Task: estimate the MS2 result for SrScAgTe3 (P21/m, no. 11).
Answer: hole mass (harmonic mean over directions) 0.363 m_e

Q: What does r2SCAN give for Al5Sb3Se3 (Pmm2, no. 25)?
A: The hole mass (harmonic mean over directions) is 0.285 m_e.

Task: estimate the PBEsol result for In3GaSe4Te4 (P1, no. 1).
Answer: hole mass (harmonic mean over directions) 0.258 m_e

Task: estimate the r2SCAN+D3(BJ)-ATM result for LaAuO (R-3m, no. 166).
Answer: hole mass (harmonic mean over directions) 1.051 m_e